Computed values

## Rh in place of one Pt atom 4.0 Å below the Si-terminated PtSi(011) surface, axes b < a < c
rev-vdW-DF2 results
Rh height above the topmost atoms of the clean surface: -3.96 Å
Rh off-centering distance: 0.02 Å
distance from the rhodium atom to its nearest silicon neighbor: 2.37 Å
distance from the rhodium atom to its nearest platinum neighbor: 2.87 Å
q_Bader(Rh): -0.76 e
maximum relaxation distance of any host atom: 0.07 Å